Calculated properties

## In2S3 [Cm], sheet, 1 layer
HSE06+D3 results
remark: doubtful
IP: 7.20 eV

## LiSn<sub>3</sub>BiTe<sub>5</sub> [R3m, No. 160]
GGA-PBEsol results
c<sub>33</sub>: 52.71 GPa
c<sub>44</sub>: 25.16 GPa
Hill-averaged Poisson ratio: 0.265
longitudinal wave velocity of the polycrystalline aggregate: 3.164 km/s
polycrystalline transverse sound velocity: 1.789 km/s
θ<sub>D</sub> from elastic constants: 190.0 K